DFT results

Within B3LYP, InAlAsSb [Pm] (lattice parameters set to GaAlAsSb values) is found to have a calculated energy gap of 1.22 eV.
Within r2SCAN+D3(BJ), SbB3N4 [Imm2] is found to have a density of electronic states g(E) within roughly 0.2 eV on either side of the Fermi level of 0.204 states/eV per atom.
Within GLLB-SC, SnGeSiN4 [Cm] (biaxially strained by -0.5% in the (001) plane) is found to have a calculated energy gap of 2.41 eV.
Within PBE+D3, ordered In0.5Al0.5N [P3m1] (+3% strain applied along the [0001] axis) is found to have a calculated lowest direct bandgap of 0.631 eV. Experiment gives In0.5Al0.5N (alloy, wurtzite, P63mc) an optical gap of 2.56 eV (film, sputtered on sapphire, degenerate n-type 10^20-10^21 cm-3, Burstein-Moss shifted).
Within DFT-PBE, CdZnGa4O8 [F-43m] (+2.4% strain applied along the [110] axis) is found to have a me* of 0.21 m_0.
Within MACE-MPA-0+D3(BJ) (machine-learned potential), Ca2ScNbO6 [Pmm2] is found to have a bulk modulus B of 106 GPa.
Within PET-OMat-S (machine-learned potential), CrWN2 [P-6m2] ((0001) biaxial strain, ε∥ = -1.5%, ε⊥ = 0) is found to have a ΔE vs. the undeformed cell of 8.189 meV/atom and a ⟨σ∥⟩ (tension positive) of -9.149 GPa.
3C-SiC [F-43m] (+1.2% shear, axes [001] and [110]) was studied in PBE+D4, where its orientationally averaged effective hole mass (harmonic average) equals 0.528 m_0, its ΔE vs. the undeformed cell equals 1.177 meV/atom and its shear stress σs equals 3.050 GPa. In experiments on unstrained SiC (3C, F-43m), the hole mass is 0.45 m_e.
Within PBE+D3(BJ), Sn5CdO6 [Pmm2] is found to have a longest Cd bond length in the first coordination shell of 2.361 Å.
TiTa2NbC4 [Cmmm] was studied in DFT-PBEsol, where its density of electronic states g(E) within roughly 0.2 eV on either side of the Fermi level equals 0.326 states/eV per atom.
Mo3Ni2Al4 [C222] was studied in EAM (force field) (remark: without LO-TO splitting), where its highest phonon wavenumber at q = 0 (without LO–TO splitting) equals 296 cm-1.
B3Bi3N8 [P-6] was studied in PET-OMAD-S (machine-learned potential), where its ΔEf equals 0.50 eV per atom.